First-principles data

Q: What does r2SCAN give for the (11-20) surface plane of strontium silver phosphide (SrAgP) (P63/mmc, No. 194) (thickness t = 4.4 Å)?
A: The electron affinity (EA) is 2.78 eV.